Within r²SCAN+rVV10, a Ge(B) center (site 2 of 2) in SrB4O7 in Pmn21 (1 out of 16) (remark: doubtful: the cell isn't fully relaxed) is found to have a substitutional energy of 5.96 eV.
Within SCAN+rVV10, a Zn(Al) center in HfAlC2 in P4/mmm (1 out of 8) is found to have a density of states within about 0.4 eV of the Fermi energy of 0.497 states/eV per atom.
Hf3ZrO in Pm-3m was studied in HSE, where its formation enthalpy equals -1.05 eV per atom.
Within GGA-PBEsol, MgPdGa in Pnma is found to have a lowest zone-center optical phonon frequency (negative if imaginary) of 67.05 cm⁻¹.
Within EAM (force field), W4Mo3 in R3m is found to have a B0 of 294 GPa.
Within r²SCAN, a Bi(Si) center in hexagonal CrSi2 (1 out of 18) is found to have a unit-cell parameter a of 4.445 Å, a lattice constant c of 6.411 Å, an avg. dopant–NN distance (10 neighbors) of 2.655 Å and a volumetric strain based on volume per atom of 5.281 %.
Within r²SCAN, Pd8Al15Co in F-43m is found to have a highest spin magnetic moment among all atomic sites of 2.042 Bohr magnetons.
A sheet of Re2SSe2Te in P-1 (2 layers) was studied in HISS, where its calculated direct gap Eg,dir equals 2.071 eV and its harmonic average of the effective mass of holes over crystal directions equals 0.736 m0.
Within r²SCAN, SrCrF6(11-20) in R-3m (film thickness 3.6 Å) is found to have a magnetic moment per atom of 0.25 μB per atom.
ordered Ta0.75Nb0.25Pt3 in Fmm2 was studied in GGA-PBEsol, where its density of states within about 0.4 eV of the Fermi energy equals 0.551 states/eV per atom and its formation energy referenced to the Pmmn phases of TaPt3 and NbPt3 equals -0.206 meV per atom.
The (001) surface of NbVB in I4/mmm (19.5 Å film) was studied in r²SCAN, where its workfunction equals 3.54 eV.
Within r²SCAN, Bi4SnSiO10 in Cm is found to have a density ρ of 7.874 g/cm³, an avg. NN distance rNN of 1.953 Å, a unit-cell parameter a of 5.533 Å, a unit-cell edge length b of 15.98 Å, a lattice constant c of 5.451 Å and a ∠(a, c) of the conventional cell of 91.21 °.
A Te(S) center in Bi2SO6 in C2/c (1 out of 4) was studied in optB86b-vdW, where its calculated largest energy gap near the Fermi level equals 1.989 eV and its calculated energy gap between occupied and unoccupied states equals 1.989 eV.
Within r²SCAN, ordered Sr0.5Ca0.5PtAl3 in Amm2 is found to have a polycrystalline transverse sound velocity of 2.608 km s⁻¹ and a Debye temperature from elastic constants of 318.4 K.
Within GGA-PBEsol, a Br(i)^0 center in SrClBr in P4/nmm (24-atom supercell) is found to have a total magnetization of the cell of 1 Bohr magnetons and a highest spin magnetic moment among all atomic sites of 0.345 Bohr magnetons.
Within r²SCAN, a W(Zr) center in Zr2VFe3 in R-3m (1 out of 8) (remark: doubtful) is found to have a density of states within about 0.4 eV of the Fermi energy of 0.772 states/eV per atom, a spin polarisation in the vicinity of the Fermi level of 18.44 %, a total magnetization of the cell of 17.82 Bohr magnetons and a highest spin magnetic moment among all atomic sites of 2.453 Bohr magnetons.
Within r²SCAN, the (110) surface of Zr4CN3 in P4/mmm (6.9 Å film) is found to have a γ_surf of 1.57 J m-2.
Within B3LYP, NbGaF6 in P-1 is found to have a calculated band gap of 4.34 eV.
Tl2HfSe3(010) in P21/m (film thickness 5.9 Å) was studied in HSE, where its calculated direct gap Eg,dir equals 2.246 eV.
A slab model of the (10-10) surface of TaW6 (~10 Å thick ({541} of the parent cubic lattice), outermost W replaced by Nb) was studied in r²SCAN, where its workfunction equals 4.24 eV.
An Au(Cu) center (site 2 of 2) in Cu3In in I4/mmm (1 out of 24) was studied in GGA-PBEsol, where its density of states within about 0.4 eV of the Fermi energy equals 0.276 states/eV per atom.
Within r²SCAN+rVV10, a Vac(Ni)^0 center (site 3 of 3) in Ca4Ni3Bi8 in P-4m2 (30-atom supercell, referenced to the pure elements) is found to have an E_form of 0.33 eV.
Within PET-MAD-S 1.6 (machine-learned potential), Au4In4Sn3Bi in Pm is found to have a GH of 7.92 GPa, a Hill Young's modulus EH of 22.80 GPa, a highest Gamma-point phonon wavenumber of the calculated cell of 148.6 cm⁻¹, a Hill-averaged Poisson ratio of 0.440, a longitudinal acoustic velocity (polycrystalline average) of 2.698 km s⁻¹ and a polycrystalline transverse sound velocity of 0.886 km s⁻¹.
Within r²SCAN+D3(BJ), Ra2LaOsO6 in Fm-3m (remark: not the ground state) is found to have a highest spin magnetic moment among all atomic sites of 1.622 Bohr magnetons.